Compound; Space group; Method; Result
Zn3Cd; R-3m; LDA; computed E_gap 0.00 eV
Ti4RhPd; P4/mmm; OFR2; volume 15.3 Å³ per atom
Cs2CoRhS4; Imm2; PBEsol; "density of states N(E) averaged over approximately E_F ± 0.4 eV 0.670 states/eV per atom; spin polarisation of the electronic states near the Fermi level -1.99 %; highest Γ-point phonon frequency of the simulation cell 412.4 cm⁻¹; largest local magnetic moment (spin contribution) 0.482 μB"
BaZrSe3 (barium zirconium selenide); Cmmm; HSE06; computed E_gap 0.90 eV